Mo3Te (space group Fm-3m) / PET-OMat-S (machine-learned potential) / polycrystalline P-wave velocity 4.528 km/s / shear sound speed (polycrystalline) 1.570 km/s / Debye temperature from elastic wave velocities 207.2 K
KHgCl3 (space group Pm-3m) / SevenNet-l3i5 (machine-learned potential) / polycrystalline P-wave velocity 3.249 km/s / shear sound speed (polycrystalline) 1.568 km/s / Debye temperature from elastic wave velocities 168.0 K